Computed values

When SnYF₇ (P2₁) is calculated with DFT-r2SCAN, the elastic tensor component C46 is 5.1 GPa.